formula & space group & functional & volume [Å^3/atom] \\
\hline
GaHgSeTe & P4/mmm & PET-OMAD-S (machine-learned potential) & 23.9 \\
PbSc2ZnO6 & P-6m2 & PBE & 13.0 \\
AgAu5 & P2/m & PBEsol & 17.0 \\
InGa5Al2S8 & P3m1 & LDA & 21.1 \\